First-principles data

Formula  Symmetry  Case  Method  Remark  Result
amorphous 3:2:1 indium-gallium-zinc oxide  -  O atom (bonded to 3 In; 3.22 Å from the defect) at interstitial H (charge -1; as a hydroxyl; nearest metals In at 2.4 Å, Zn at 2.4 Å, In at 2.5 Å, Ga at 2.6 Å and In at 3.1 Å)  DFT-r2SCAN  such values missed their lab check; a learned potential made the glass; metals trap two of the electrons, and in HSE06 such forms are almost never as stable as charge +1  ¹⁷O QCC (C_Q) 5.58 MHz; quadrupolar asymmetry parameter η$_Q$ 0.56
H$_2$O adsorbate on ruthenium (10-15) with ethylbenzene preadsorbed at an areal density of 1.8 nm⁻²  -  1.69 nm² cell, PhEt: ethylbenzene  RPBE//rev-vdW-DF2  the same calculation in rev-vdW-DF2 missed its lab check on clean surfaces  adsorption energy, with more negative values meaning stronger binding -0.14 eV
4H-SiC  -  missing carbon atom adjacent to carbon-site nitrogen, C h site and C k site, spin polarization 0 μB at q=+3, 1 μB at q=+2, metastable atomic arrangement at q=+2  DFT-r2SCAN  the pair isn't bound at some charges  ΔQ (+3/+2) 1.62 amu^½ Å; largest single-atom relaxation between charge states +3 and +2 0.18 Å
amorphous HfO$_2$ with a surface OH density of 6.7 nm⁻²  -  C atom (bonded to H, N and 2 C; one of 2 alike) of intact adsorbed SiH3(NiPr2), coverage = 0.84/nm2  r2SCAN ΔSCF on r2SCAN+rVV10 geometries  not checked against measurements; one small patch, and a learned potential made the glass  initial-state part of the C 1s shift (relative to C bonded to H, N and 2 C in gaseous SiH3(NiPr2)) 0.28 eV
amorphous 1:3:6 indium-gallium-zinc oxide  -  Zn atom (bonded to 3 O at 1.84 to 1.93 Å), non-defective cell, melt-quench realization 8  r2SCAN with semicore states  such values missed their lab check; a learned potential made the glass  C_Q (e²qQ/h) of ⁶⁷Zn 54.2 MHz
clean Cu(100)  -  ordered monolayer of the thiol C11H22S (R-SH → RS* + ½ H2, R = undec-10-enyl), coverage 5.26 molecules nm⁻², 2 per surface cell  BEEF-vdW on rev-vdW-DF2 geometries  this kind of calculation missed its lab check; without the metal adatoms that real thiolates bind; such changes were mostly too negative  ΔWF upon coating -1.26 eV
α-cristobalite SiO$_2$(101) with 4.9 ≡Si-OH per nm² (one OH per surface Si bearing it)  -  etch step (*O)SiF3 + HF(g) + H2O(g) → *OH + H2O(g) + SiF4(g) (HF breaking the last Si-O back bond, with H2O as the proton's relay; once the site has reacted with 2 HF), cell area 1.63 nm²  ωB97M-V//r2SCAN+rVV10  not checked against measurements  initial-state coadsorption energy E$_{coads}$ for both molecules (negative values indicate binding) -1.17 eV; reaction energy ΔE = E(separated products) − E(separated reactants) -0.06 eV; ΔE$_{rxn}$ (separated reactants → separated products, most favourable site found) -0.13 eV; final-state energy before desorption, relative to the separated reactants -1.01 eV; desorption energy of the two gaseous products together 0.94 eV
IrAl  Pm-3m, no. 221  niobium diffusion by exchange with a vacancy, occupying the Al lattice site, associated with a missing Al atom  DFT-r2SCAN  not checked against measurements; the ideal crystal is unstable in this method; may not be converged with the cell's size  solute–vacancy binding enthalpy at 0 K (positive when the pair is bound) 0.39 eV
the transition state in the aqueous cleavage of the Ge-Si bond of GeH2(OH)-SiH3 (a cluster model of SiGe) by acid hydrolysis with H3O⁺  -  3 further explicit waters, etchant at 1 mol/L, direct path with no adduct; at this point: Ge-O forms, Ge-Si breaks and 4 H transfers  B3LYP-D4/C-PCM  -  Ge–Si(leaving group) distance 3.017 Å; imaginary frequency magnitude 1152 cm-1; forming Ge–O bond distance 1.997 Å; angle of the bond being formed to the leaving-group bond 174 deg
BeTe  F-43m  in tension along [111], other stresses relaxed  RPBE  not checked against measurements  engineering strain at the peak of the tensile stress–strain curve 12.5 %
ZrSiO$_4$  I4$_1$/amd, no. 141  oxygen divacancy, charge -1, spin 1/2, about C2 symmetry, nucleus: Zr with 6 O at 2.23 to 2.32 Å, with the most spin  PBEsol on HSE06 geometries  this charge is never the stable one  net spin within the atom's Voronoi cell 0.586 electrons
Aurivillius-phase SrBi$_2$Ta$_2$O$_9$  Cmc2$_1$, no. 36  bismuth-site ruthenium, under the most favourable growth conditions for the dopant, Δμ_Ru = 0 eV and Δμ_Bi = -0.68 eV relative to the elemental phases  r2SCAN with HSE06 band edges  an unsure finite-size correction; not checked against measurements  formation energy (charge +5, Fermi level at VBM) -5.36 eV
hexagonal La$_2$O$_3$  -  lanthanum-site tin, charge -2, spin 1/2, about C1 symmetry, nucleus: Sn with 3 O at 2.27 to 2.31 Å, part of the defect and with the most spin  DD-PBE0 on HSE06 geometries  this charge is never the stable one  net spin within the atom's Voronoi cell 0.406 electrons
CoF$_2$(ads) on CoSi$_2$(110) with Co/Si termination  -  -  r2SCAN+rVV10//rev-vdW-DF2  the same calculation in rev-vdW-DF2 missed its lab check; some starts fell apart, so it may be short-lived  adsorption energy, with more negative values meaning stronger binding -2.42 eV; reaction energy of formation from solid cobalt, gaseous HF and gaseous H$_2$ -0.50 eV
CH$_3$CCHCCH$_2$ adsorbed on the (100) facet of NiAl with Al as the terminating layer  -  -  rev-vdW-DF2  -  shortest C–Al bond length between adsorbate and surface 2.04 Å; maximum C-C bond length within the adsorbate 1.54 Å
amorphous ternary oxide containing indium and zinc in a mole ratio of 1 to 1  -  O atom (neighbours Zn at 1.91 Å (which has 4 O), Zn at 2.00 Å (4 O), Zn at 2.01 Å (4 O), In at 2.13 Å (4 O); 2.89 Å from the defect) at an O vacancy (charge 0; the missing O was bonded to 1 In and 2 Zn; nearest metals Zn at 1.4 Å, Zn at 1.7 Å, In at 1.9 Å, Zn at 3.4 Å and Zn at 3.5 Å)  DFT-r2SCAN  not checked against measurements; a learned potential made the glass; with the core hole its sign may differ  initial-state O 1s core-level binding energy shift relative to the O average in the defect-free film 0.06 eV; defect-induced initial-state shift in the O 1s binding energy of the same atom 0.15 eV
dissociation of adsorbed CH$_3$CH$_2$OH into adsorbed CH$_3$CHOH and H on PF$_3$-precovered Rh(111) (3.0 PF$_3$ per nm²)  -  A = 1.01 nm²  harmonic transition-state theory on r2SCAN+rVV10//rev-vdW-DF2  the same calculation in rev-vdW-DF2 missed its lab check on clean surfaces' barriers; any barrier to entering the layer is left out; the slab's lower magnetic state isn't used  log10 of the probability of reaction per impinging gas molecule at 300 °C, provided the layer does not block it -0.1
Mo  Im-3m  Mg-O pair (Mg on Mo's site and interstitial O), 108-site supercell, 2.20 Å apart, sharing 4 host neighbours, O beside 5 Mo  RPBE on rescaled r2SCAN geometries  not checked against measurements; the interaction reaches far, so further shells and periodic images may matter  binding energy (positive for attraction) 0.739 eV
clean Co(0001)  -  band of the skeletal bend at C bonded to two C, Co and N (the 3rd highest in wavenumber of 3 such; one mode per cell) at the reacting site after the step aniline → NHPh* + H* (aniline dissociates at a bond to H), simulation cell of 0.8 nm²  rev-vdW-DF2  such values missed their lab check in r2SCAN+rVV10; the product may have lower forms  harmonic frequency 453 cm-1
bond-cleaving attack of HF, accompanied by H$_3$PO$_4$, on the Si–N bond of the Si3N4 cluster model Si(NHSiH$_3$)$_2$(NH$_2$)-NHSiH$_3$ in water  -  associative route in 1 M pre-associated etchant with 3 extra explicit solvent waters  ωB97M-V/SMD//B3LYP-D4  this method missed its lab check  Gibbs free energy of association of the separated reactants into the reactant complex at 25 °C -6.9 kJ/mol; free energy of TS1 (Si–F formation with H transfer) relative to the isolated reactants at 25 °C 22.0 kJ/mol; Gibbs free energy of the first intermediate (adduct) relative to the separated reactants at 25 °C -45.5 kJ/mol; free energy of the hydrogen-transfer transition state TS2 with respect to the isolated reactants at 25 °C -42.2 kJ/mol; relative free energy at 25 °C of the adduct formed as the second intermediate, with the sum of the isolated reactants set to zero -45.5 kJ/mol; Gibbs free energy change from the isolated reactants to transition state 3 (silicon–nitrogen bond scission) at 25 °C -27.1 kJ/mol
gaseous N2O  -  name: nitrous oxide  binary-encounter-Bethe (BEB) theory on G0W0 levels//ωB97X-D3(BJ)  this method missed its lab check  maximum total electron-impact ionization cross section 4.32 Å²
nonpolar orthorhombic Pbcn polymorph of HfO$_2$ at cation fractions of 6.25% Al and 6.25% Nb  -  in-plane cell vectors of the polar phase's (001) plane scaled by 0% biaxial strain, own orientation of lowest energy, one special quasi-random Hf$_{28}$Al$_2$Nb$_2$O$_{64}$ cell  DFT (LDA)  not checked against measurements  pseudocubic short-axis length 4.941 Å; intermediate edge length of the pseudocubic cell 5.179 Å; length of the longest pseudocubic cell edge 5.507 Å
otherwise clean GaSb(110)  -  reaction CH3* + H* → CH4(g) (recombinative desorption) at two bonded surface atoms (Ga-CH3 and Sb-H), 1.58 nm² cell  r2SCAN+rVV10  -  transition-state Bader charge of the reacting Sb atom -0.22 e; transition-state Bader charge of the reacting Ga atom 0.58 e; transition-state Bader charge of the reacting H atom -0.10 e; transition-state Bader charge of the reacting C atom -0.36 e
a shorted capacitor of wurtzite AlN (0001) between Ni(001) electrodes  -  8 cation planes thick, fcc Ni strained to fit the film, abrupt single-domain model, planes counted from the interface that the polarization points away from  r2SCAN+rVV10  not checked against measurements; the electrode is strained by up to 5.8%  g(E$_F$) for cation layer 7 0.0045 per eV per cation; g(E$_F$) for cation layer 8 0.014 per eV per cation